DFT results

compound & space group & system & method & remark & result \\
\hline
Al5 Pt2 Ti1 & P2/m, #10 & - & DFT-PBEsol & - & compression modulus 146 GPa \\
PdCoNiAuIn6 & Pm & +1.5% biaxial strain in the (001) plane & DFT-r2SCAN & doubtful & strain energy per atom 4.454 meV per atom \\
Mg1 Ni8 & I4/mmm, #139 & - & MACE-MPA-0 (machine-learned potential) & - & min. optical phonon freq. at Γ (imag. as negative) 139.1 1/cm \\
Se5 Ta1 & Cmcm, #63 & at p = 4.5 GPa & HSE06+D3(BJ) & - & atomic volume 20.2 A^3/atom \\
Ca1 H3 Rb1 & Pm-3m, #221 & (001) biaxial strain, ε$_{∥}$ = +2.4%, ε$_{⊥}$ = 0 & G0W0+BSE & - & binding energy E$_{b}$ of the lowest-energy direct exciton 0.709 eV; optical gap (lowest bright exciton) 5.156 eV; index of refraction at 589 nm (excitons included) 1.814 \\
MgCu5S5Se & P3m1 & - & DFT (LDA) & - & E$_{f}$ -0.37 eV atom⁻¹ \\
Hg1 Se2 Sn1 & I-42d, #122 & - & DFT (LDA) & - & m$_{e}$* 0.37 m0 \\
Cu1 Ru1 W1 & I4mm, #107 & biaxially strained by -2% in the (110) plane & vdW-DF-C09 & - & DOS within ~0.2 eV of E$_{F}$ 0.945 states/eV per atom; mean carrier speed at the Fermi energy 2.264 10⁵ m/s \\
Ge6SnSi3C6 & Pm & - & DFT-r2SCAN & - & m$_{e}$* 0.32 m0 \\
Au1 Li1 O4 Sr2 & P4/mmm, #123 & biaxially strained by +2% in the (001) plane & DFT-r2SCAN & - & calculated smallest direct gap 1.597 eV \\
Au5 Rh1 & C2/m, #12 & - & PET-OMat-S (machine-learned potential) & - & compression modulus 146 GPa \\
Cu2 Te1 & C2/m, #12 & - & rVV10 & - & compression modulus 40 GPa \\